DFT results

When Mg4H2O5 (space group P-3m1) is calculated with PBE+D3(BJ), the a-axis lattice constant is 3.021 angstrom, the unit-cell edge length c is 11.89 angstrom, the theoretical density is 3.166 g/cm³, the ⟨d_NN⟩ is 1.689 angstrom and the average spacing between neighboring layers is 11.89 angstrom.
When Be₃PBi (space group Pmm2) is calculated with GGA-PBE, the a-axis lattice constant is 3.639 angstrom, the lattice parameter b is 3.859 angstrom, the unit-cell edge length c is 5.864 angstrom, the theoretical density is 5.384 g/cm³, the ⟨d_NN⟩ is 2.279 angstrom and the mean interatomic distance between bismuth and its 6 nearest neighbouring atoms is 2.567 angstrom.
We ran GGA-PBEsol on zirconium at the titanium position (Zr_{Ti}) (site 2 of 4) in Ti₇CN₆ (space group R-3m) (dopant: Zr, 4.76%) and found that its a-axis lattice constant is 2.996 angstrom, its unit-cell edge length c is 51.37 angstrom, its mean distance between the dopant and its 6 nearest neighbours is 2.203 angstrom and its relative change in volume per atom is 1.470 %.
When AgAl₃ (space group Cmmm) is calculated with GGA-PBEsol, the a-axis lattice constant is 5.642 angstrom, the lattice parameter b is 8.004 angstrom and the unit-cell edge length c is 2.885 angstrom.